Within harmonic transition-state theory on RPBE//rev-vdW-DF2, the elementary step N2H4* + I* ⟶ NH2NH* + HI* on I-precovered Mo(110) at 5.3 I per nm² (slab area 1.12 × 10⁻¹⁴ cm² per cell) (remark: the layer rearranges into a higher form than its reference, and a lower one may exist; the barrier may be too high, as the path starts above the reactants' lowest state) is found to have a log10 of the forward rate constant in site⁻¹ s⁻¹ at 200 °C and unit coverages of 1.3, a log10 of the forward rate constant in site⁻¹ s⁻¹ at 300 °C and unit coverages of 3.5 and a log10 of the forward rate constant in site⁻¹ s⁻¹ at 400 °C and unit coverages of 5.0.

Within harmonic transition-state theory on r²SCAN+rVV10//rev-vdW-DF2, the reaction SiH(CH3)3* → SiH(CH3)2* + CH3* on Ir(111) precovered with 7.8 Si per nm² (1.03 nm² cell) (remark: the same calculation in rev-vdW-DF2 missed its lab check on clean surfaces' barriers; may be too fast, as any rise to the separated fragments isn't counted) is found to have a log10(k_1/s⁻¹), forward step, T = 200 °C of 0.8, a log10(k_1/s⁻¹), forward step, T = 300 °C of 2.7, a log10(k_1/s⁻¹), forward step, T = 400 °C of 4.1 and a log10 of the reactive sticking probability at 300 °C of -9.2.

Within harmonic transition-state theory on optB88-vdW//rev-vdW-DF2, the reaction N2H4* → 2 NH2* on Ru(10-15) precovered with 0.6 cymene per nm² (1.69 nm² cell, cymene: p-cymene) (remark: the same calculation in rev-vdW-DF2 missed its lab check on clean surfaces' barriers; the search may have missed a lower arrangement of the layer) is found to have a log10(k_1/s⁻¹), forward step, T = 200 °C of 9.8, a log10(k_1/s⁻¹), forward step, T = 300 °C of 10.4, a log10(k_1/s⁻¹), forward step, T = 400 °C of 10.9 and a log10 k_b (s⁻¹ per site, unit coverages) at 300 °C of -12.5.

Within harmonic transition-state theory on r²SCAN+rVV10//rev-vdW-DF2, the elementary step AlH(CH3)I* → AlH(CH3)* + I* on the Al/Cu-terminated θ-CuAl2(101) surface (remark: the same calculation in rev-vdW-DF2 missed its lab check on barriers; the saddle has no imaginary mode on a rigid slab) is found to have a log10(k_1/s⁻¹), forward step, T = 200 °C of 12.8, a log10(k_1/s⁻¹), forward step, T = 300 °C of 12.8, a log10(k_1/s⁻¹), forward step, T = 400 °C of 12.8, a log10 k_b (s⁻¹ per site, unit coverages) at 300 °C of 11.6 and a log10 of the reactive sticking probability at 300 °C of 0.0.

CH3CH2OH(ad) → CH3CHOH(ad) + H(ad) on EtCp/Rh(111) (EtCp precoverage 1.9 × 10¹⁴ cm⁻²) (slab area 1.57 × 10⁻¹⁴ cm² per cell) was studied in harmonic transition-state theory on rev-vdW-DF2 (remark: this method missed its lab check on clean surfaces' barriers), where its log10(k_1/s⁻¹), forward step, T = 200 °C equals 6.9, its log10(k_1/s⁻¹), forward step, T = 300 °C equals 7.9, its log10(k_1/s⁻¹), forward step, T = 400 °C equals 8.6 and its log10 k_b (s⁻¹ per site, unit coverages) at 300 °C equals 7.4.